DFT results

## sphalerite (ZnS), Ag–H defect pair (Ag$_{\mathrm{Zn}}$–H$_{\mathrm{i}}$), charge 0, atom: Ag with 1 H at 2.01 Å and 3 S at 2.42 Å, part of the defect
r²SCAN ΔSCF results
remark: such values missed their lab check, which had only other elements
core-level Ag 3d binding-energy shift (relative to Ag on Zn's site at charge -1): 1.28 eV
initial-state part of the Ag 3d shift (relative to Ag on Zn's site at charge -1): 1.34 eV
final-state (screening) part of the Ag 3d shift (relative to Ag on Zn's site at charge -1): -0.06 eV